Calculated properties

formula	space group	theory	n-type doping limit below the conduction band minimum [eV]	p-type doping limit relative to the valence band maximum [eV]	lower of the two doping limits, each measured into the gap from its band edge [eV]
tetragonal CdHg$_{3}$S$_{4}$	I$\bar{4}$2m	the study of doping limits (r2SCAN+rVV10, against HSE06's band edges)	-0.76	-0.09	-0.76